Computed values

According to r2SCAN+rVV10//rev-vdW-DF2, the reaction W(CH3)6(g) + 6 H2O(g) → W(s) + 6 CO(g) + 15 H2(g) (remark: this method missed its lab check, putting depositions too far uphill) has an electronic reaction energy of 10.92 eV, a reaction free energy with each gas at 1 bar (200 °C) of -0.27 eV, a reaction free energy with each gas at 1 bar (300 °C) of -2.00 eV and a reaction free energy with each gas at 1 bar (400 °C) of -3.75 eV. At the PBEsol on HSE06 geometries level, Tc on Sn's site in rutile SnO2 (space group P42/mnm) (charge +2, spin 1/2, about D2h symmetry, nucleus: Tc with 6 O at 1.89 to 1.93 Å, part of the defect and with the most spin) (remark: not checked against measurements) shows a quadrupole coupling eQVzz/h of ⁹⁹Tc of -22.4 MHz. At the LAK on r2SCAN geometries level, an O atom (neighbours Ga at 1.87 Å (which has 3 O), Ga at 1.95 Å (5 O), Ga at 1.95 Å (4 O); 1.91 Å from the defect) at an O vacancy with one H 3.0 Å away (charge 0; as H on metal; the missing O was bonded to 3 Ga; the metals nearest to the vacant site are Ga at 1.2 Å, Ga at 1.8 Å, Ga at 2.5 Å, Ga at 3.1 Å and Ga at 3.2 Å) in Ga₂O₃ in the amorphous state (remark: not checked against measurements; a learned potential made the glass; this form is never the stable one in HSE06) shows an isotropic ¹⁷O hyperfine coupling of -38.8 MHz, a principal ¹⁷O hyperfine value (smallest in size) of -24.0 MHz, a principal ¹⁷O hyperfine value (middle in size) of -24.5 MHz and a principal ¹⁷O hyperfine value (largest in size) of -67.9 MHz. At the ωB97M-V/C-PCM//B3LYP-D4 level, Si-Si bond cleavage by aqueous HF₂⁻ in the Si(OSiH₃)(SiH₃)₂-SiH₃ cluster model of silicon beneath its native oxide (3 additional explicit waters, etchant concentration 1 mol/L, associative mechanism, alternative to the lowest-energy path located) (remark: this method missed its lab check) shows a Gibbs energy barrier at 25 °C (largest rise from the reactants or any minimum reached first) of 85.8 kJ/mol. According to rev-vdW-DF2, the reaction Sc(acac)3* → Sc(CH3C(O)CHC(CH2)O)(acac)2* + H* on Al/Sc-terminated Al3Sc(111) precovered with 3.4 C2H5 per nm² (2.03 nm² cell, acac: acetylacetonate) has a C-H distance in the transition state (breaking bond) of 1.53 Å, a magnitude of the transition state's imaginary frequency (rigid slab) of 1215 cm-1, a net Bader charge on the adsorbate in the transition state of -2.96 e and a zero-point correction to the forward barrier of -0.18 eV. At the B3LYP-D4/C-PCM with no outer waters level, aqueous [WO2(C7H4O3)(OH)2]²⁻ (distorted octahedral, singlet, ligand bound by 1 carboxyl O and 1 phenolic O; ligand, in any protonation state: salicylate) shows a bond length from W to the ligand's phenolic O of 2.095 Å, a bond length from W to the ligand's carboxyl O of 2.201 Å, a shortest bond length from W to oxo of 1.754 Å, a longest bond length from W to oxo of 1.760 Å and a bond length from W to hydroxide of 1.991 Å. At the HSE06 ΔSCF level, an added F atom (bonded to 1 Si at 1.58 Å; 3.9 Å into the amorphous Si4O5N2 from the interface) at an O vacancy with added F (charge 0; spin moment 1 μB; 2.1 Å into the amorphous Si4O5N2 from the interface) in a stack of Si4O5N2 on Si(001) (remark: atoms' shifts narrowly missed their lab check; one small model of the interface; the mean of any spin-split line) shows a core-level F 1s binding energy (from the valence band maximum of Si, calibrated to one measured line) of 685.93 eV. At the r2SCAN + T-matrix and Boltzmann transport level, C on N's site in wurtzite AlN (space group P63mc) (charge +5, C relaxed off the site, like an interstitial beside a vacancy, no free-carrier scattering, 1e20 defects/cm³, averaged over directions) (remark: this method missed its lab check on dopants that give free carriers; the defect's scattering is probably a little low) shows a lattice thermal conductivity at 200 K of 138 W/(m K), a lattice thermal conductivity at 400 K of 79.1 W/(m K) and a lattice thermal conductivity at 600 K of 59.7 W/(m K). At the rev-vdW-DF2 level, the band of the C-H stretch of CH3 bonded to N (the lower in wavenumber of 2 such; 2 modes per cell) at the reacting site after the step SiMe3(NMe2) → SiMe3* + NMe2* on bare Rh(111) (1.0 nm² cell) (remark: the product may have lower forms) shows a mean length of the stretching bonds of 1.114 Å. At the r2SCAN+rVV10 level, a gain peak (mostly the umbrella of CH3 bonded to C) in the infrared difference spectrum (after less before, reacting groups only, field normal to the surface, 20 cm-1 line width) of the step O-H* + ZnEt2 → O-ZnEt* + C2H6 on OH-terminated amorphous InGaZnO₄ (6.9 OH nm⁻²) (cell area 1.2 nm²) (remark: not checked against measurements; one small patch, and a learned potential made the glass; noisy force constants; the product may have lower forms) shows an infrared intensity gained (per cell, as that of one line of the same height) of 2.3 km/mol. At the rev-vdW-DF2 level, the reaction H2O* → OH* + H* on Mo(110) precovered with 2.3 acac per nm² (1.75 nm² cell, acac: acetylacetonate) (remark: this method missed its lab check on clean surfaces' barriers; the layer has a lower arrangement that the search missed; the barrier may be too high, as the path starts above the reactants' lowest state; the clean surface's cell may differ in width) shows an energy of the transition state less that on the clean surface, both relative to the gas of 0.18 eV. According to TASK on r2SCAN+rVV10 geometries, a shorted capacitor of polar (Pca21) HfO2 (001) between Hf(0001) electrodes (8 cation planes thick, hcp Hf strained to fit the film, abrupt single-domain model, polarization counted from cubic fluorite) (remark: not checked against measurements; the electrode is strained by up to 5.6%) has an out-of-plane electric field in the film (negative if it opposes the polarization) of 3.6 MV/cm. According to PBE0-D3(BJ) on r2SCAN+rVV10 geometries, the reaction Si-O + NH3 → Si-NH2 + H-O of one molecule with one Si-O bond in La₂Si₂O₇ in the amorphous state (lowest obtained in a survey of bonds of the same type) (remark: barely checked against measurements; a learned potential made the glass; probably about 0.2 eV too low, to judge by coupled cluster on molecules; the search is unsure in glasses with a metal; includes a lasting rearrangement of the glass) has a transition-state energy (relative to the free gas and the empty glass) of 0.48 eV. At the r2SCAN+rVV10 level, cation-deficient rocksalt ZnO with 4.17% Ge and 4.17% compensating vacancies on the cation sublattice (unstressed, disorder represented by a single Zn₄₄Ge₂O₄₈ quasirandom cell) (remark: this method missed its lab check) shows an energy relative to the wurtzite phase of 89.0 meV per formula unit. At the HSE06 level, V_O + N near the interface of o-HfO₂(100) on amorphous SiO₂ (in orthorhombic HfO₂, 0.7 Å from interface 1) (remark: one site in one model; not checked against measurements) shows a binding energy (positive if bound) relative to a free N atom (charge +1 before and after) of 4.03 eV, a binding energy (positive if bound) relative to a free N atom (charge 0 before and after) of 6.08 eV and a binding energy (positive if bound) relative to a free N atom (Fermi level at the CBM of orthorhombic HfO2) of 9.17 eV. At the r2SCAN-D4/SMD//B3LYP-D4 level, the Si-Ge oxidation reaction of Si(OH)₃-Ge(GeH₃)₃ (a molecular model of SiGe) with aqueous peroxyacetic acid (microsolvated by 3 additional H2O, c(etchant) = 1 mol/L, oxidation in multiple steps) (remark: this method missed its lab check) shows a Gibbs energy of the reactant complex relative to the separated reactants (25 °C) of 12.8 kJ/mol, a Gibbs energy of the first transition state relative to the separated reactants (Si-O forms and H transfer, 25 °C) of 56.8 kJ/mol, a Gibbs energy of the first intermediate relative to the separated reactants (adduct, 25 °C) of 47.0 kJ/mol, a Gibbs energy of the second intermediate relative to the separated reactants (adduct, 25 °C) of 30.5 kJ/mol, a Gibbs energy of the third transition state relative to the separated reactants (Ge-O forms, Si-Ge breaks, O-O breaks and H transfer, 25 °C) of 28.7 kJ/mol and a Gibbs energy of the product complex relative to the separated reactants (25 °C) of -440.2 kJ/mol. At the TASK level, an O vacancy with Mg in place of Hf beside it near the interface of amorphous HfO2 on amorphous In2O3 (in the amorphous In₂O₃, 0.6 Å away from interface 1) (remark: one site in one model; one charge is only metastable; the glass itself may hold the carrier; a nearby site is lower; a lower state of another sort isn't counted; the same calculation in HSE06 missed its lab check) shows a transition level above valence band of amorphous In2O3 (0/-1) of 2.50 eV and a transition level above valence band of amorphous In2O3 (0/-2) of 2.06 eV. At the PBE0-D3(BJ)//ωB97X-D3(BJ) level, gaseous MgCp(SiMe3) (name: (cyclopentadienyl)(trimethylsilyl)magnesium) (remark: not checked against measurements) shows a vertical ionization energy of 7.77 eV and an adiabatic ionization energy of 7.08 eV. According to binary-encounter-Bethe (BEB) theory on G0W0 levels//ωB97X-D3(BJ), gaseous Zn(OAc)2 (name: bis(acetato)zinc) (remark: not checked against measurements) has a total electron-impact ionization cross section at 12 eV of 0.190 Å², a total electron-impact ionization cross section at 15 eV of 1.32 Å², a total electron-impact ionization cross section at 20 eV of 4.48 Å², a total electron-impact ionization cross section at 30 eV of 9.84 Å², a total electron-impact ionization cross section at 50 eV of 15.2 Å² and a total electron-impact ionization cross section at 70 eV of 17.1 Å². At the r²SCAN level, an O atom (bonded to 3 In and 1 Zn; 2.85 Å from the defect) at an O vacancy holding one H (charge +1; as H on metal; the missing O was bonded to 2 In and 1 Zn; nearest metals Zn at 1.9 Å, In at 2.2 Å, In at 2.5 Å, Zn at 3.2 Å and In at 3.2 Å) in amorphous In-Zn-O with In:Zn = 5:1 (remark: not checked against measurements; a learned potential made the glass; without the cell's charged background, about 0.2 eV higher per unit of positive charge; with the core hole its sign may differ) shows an initial-state O 1s binding-energy shift (relative to its element's mean in the defect-free film) of 0.39 eV and an initial-state O 1s binding-energy shift (relative to the same atom without the defect) of 0.05 eV. At the r2SCAN+rVV10 level, the band of the C-H stretch of CH3 bonded to N (mixed with the symmetric C-H stretch of CH3 bonded to N; the lower in wavenumber of 2 such; one mode per cell) at the reacting site before the step N-Hf(NH2)(NMe2)2* + NH3 → N-Hf(NH2)2(NMe2)* + HNMe2 (earlier: Hf(NMe2)4 binds at N-H and loses NMe2 as HNMe2, then NH3 replaces the grafted group's NMe2 with NH2, releasing HNMe2) on β-Si₃N₄(0001) with 6.0 NH₂/nm² and 6.0 NH/nm² (cell area 1.5 nm²) shows a mean length of the stretching bonds of 1.105 Å, a Cartesian force constant between the bond's two atoms (along the bond) of 26.1 eV/Å² and a share of the named motion in the band of 72 %. At the r2SCAN+rVV10 level, a free-standing (100) film of 6 cation layers cut from polar orthorhombic (Pca21) HfO2 (polar axis c, 1×2 cell, bare, doped with 1 Ba for Hf and 1 O vacancy per 51 Å² cell, dopants in the middle layers) (remark: not checked against measurements) shows a mean effective coordination number of Ba of 7.0, a mean bond length of Ba of 2.603 Å, a mean Bader charge of Ba of 1.52 e, a shortest distance from Ba to O vacancy of 1.58 Å and a mean change in the bond vectors far from the dopants of 0.05 Å. According to DD-PBE0 on HSE06 geometries, the Ta–La complex (Ta_Hf–La_Hf) in HfO₂ (space group Pca2₁) (charge -1, spin 1/2, about C1 symmetry, nucleus: Hf with 7 O at 2.03 to 2.27 Å, 3.43 Å from the atom with the most spin) (remark: the electron may be partly the host's own) has a net spin on the atom (in its Voronoi cell) of 0.001 electrons. According to LAK on r2SCAN geometries, a Zn atom (bonded to 4 O; 3.40 Å from the defect) at interstitial H (charge -1; as H on metal; nearest metals Ga at 1.6 Å, Ga at 2.0 Å, Ga at 2.5 Å, Ga at 3.1 Å and Zn at 3.4 Å) in amorphous Ga-Zn oxide (Ga:Zn = 2:1) (remark: such values missed their lab check; a learned potential made the glass; usually not the lowest form at this charge; the sign means little, as η is near 1) has a quadrupole coupling C_Q of ⁶⁷Zn of -22.0 MHz.